DFT results

Q: What does AM05 give for a (110)-oriented surface of CuInSn2 (space group P4/mmm, no. 123) (t_film = 6.8 Å)?
A: The surface energy per unit area is 0.40 J m-2.

Task: estimate the GGA-PBEsol result for a (0001)-oriented surface of ScIr2Ga4 (space group R-3m, no. 166) (t_film = 13.8 Å).
Answer: surface energy per unit area 1.47 J m-2

Q: What does r²SCAN give for a (10-10)-oriented surface of Ru3CuAl2 (space group P-3m1, no. 164) (t_film = 7.3 Å)?
A: The surface energy per unit area is 2.26 J m-2.

Task: estimate the SOGGA result for a (010)-oriented surface of SrAu2SnSe4 (space group I222, no. 23) (t_film = 19.7 Å) (remark: doubtful: it includes the strain energy of another functional's geometry).
Answer: surface energy per unit area 0.37 J m-2

Q: What does HISS give for the (11-20) surface of MnFe2Ni (space group R-3m) (3.6 Å film) (remark: doubtful: it includes the strain energy of another functional's geometry)?
A: The surface energy per unit area is 0.72 J m-2.

Q: What does WC give for a (100)-oriented surface of Zr6B2CS3 (space group C2/m, no. 12) (t_film = 22.5 Å) (remark: doubtful: it includes the strain energy of another functional's geometry)?
A: The surface energy per unit area is 1.41 J m-2.

Task: estimate the r²SCAN result for the (001) surface of Sc3Ir2Ga4 (space group C2/m) (13.9 Å film).
Answer: surface energy per unit area 1.46 J m-2

Q: What does GGA-PBEsol give for a (11-20)-oriented surface of AgCu3Al2 (space group P3m1, no. 156) (t_film = 5.5 Å) (remark: doubtful: this method may have relaxed the cell to another structure than the given one)?
A: The surface energy per unit area is 1.33 J m-2.

Task: estimate the MS1 result for a (110)-oriented surface of La5NS4 (space group I4/mmm, no. 139) (t_film = 8.6 Å) (remark: doubtful: it includes the strain energy of another functional's geometry).
Answer: surface energy per unit area 0.43 J m-2

Task: estimate the r²SCAN result for a (11-20)-oriented surface of Zr2AlN (space group R-3m, no. 166) (t_film = 6.4 Å).
Answer: surface energy per unit area 1.89 J m-2

Q: What does LDA give for a (100)-oriented surface of RbCl3 (space group P-1, no. 2) (t_film = 11.0 Å) (remark: doubtful: it includes the strain energy of another functional's geometry)?
A: The surface energy per unit area is 0.10 J m-2.

Q: What does HSE give for a (001)-oriented surface of ZnMoO4 (space group P2/c, no. 13) (t_film = 7.3 Å)?
A: The surface energy per unit area is 0.82 J m-2.

Q: What does SevenNet-0 (machine-learned potential) give for the (010) surface of Ag2H2F5 (space group Immm) (4.8 Å film)?
A: The surface energy per unit area is 0.10 J m-2.

Q: What does PET-OMat-S (machine-learned potential) give for a (0001)-oriented surface of Pt3Pd2Zn4 (space group P-3m1, no. 164) (t_film = 8.0 Å)?
A: The surface energy per unit area is 1.32 J m-2.

Task: estimate the GGA-PBEsol result for a (11-20)-oriented surface of CdZn2STe2 (space group P3m1, no. 156) (t_film = 4.2 Å).
Answer: surface energy per unit area 0.29 J m-2

Q: What does PBEsol+SOC give for a (010)-oriented surface of La2AlSi (space group Amm2, no. 38) (t_film = 6.7 Å)?
A: The surface energy per unit area is 1.22 J m-2.

Q: What does r²SCAN+SOC give for a (100)-oriented surface of RaAg2SnSe4 (space group I222, no. 23) (t_film = 10.5 Å) (remark: doubtful: it includes the strain energy of another functional's geometry)?
A: The surface energy per unit area is 0.38 J m-2.

Task: estimate the r²SCAN result for a (11-20)-oriented surface of Cs2SiH6 (space group P-3m1, no. 164) (t_film = 5.7 Å).
Answer: surface energy per unit area 0.33 J m-2

Task: estimate the r²SCAN+rVV10 result for a (010)-oriented surface of ScVO4 (space group P2/c, no. 13) (t_film = 10.4 Å).
Answer: surface energy per unit area 0.53 J m-2

Q: What does LDA give for a (001)-oriented surface of YAu2 (space group I4/mmm, no. 139) (t_film = 4.5 Å) (remark: doubtful: it includes the strain energy of another functional's geometry)?
A: The surface energy per unit area is 1.48 J m-2.

Task: estimate the GGA-PBEsol result for a (11-20)-oriented surface of LaCo2 (space group P6/mmm, no. 191) (t_film = 9.7 Å).
Answer: surface energy per unit area 1.69 J m-2

Q: What does PET-MAD-S 1.6 (machine-learned potential) give for a (100)-oriented surface of V3Si2 (space group P4/mbm, no. 127) (t_film = 9.5 Å)?
A: The surface energy per unit area is 2.89 J m-2.

Task: estimate the HSE result for a (100)-oriented surface of YCoSn (space group Pnma, no. 62) (t_film = 7.2 Å) (remark: doubtful: it includes the strain energy of another functional's geometry).
Answer: surface energy per unit area 1.43 J m-2

Q: What does r²SCAN+D3(BJ)-ATM give for a (100)-oriented surface of MgZn2SSe2 (space group Imm2, no. 44) (t_film = 9.9 Å)?
A: The surface energy per unit area is 0.58 J m-2.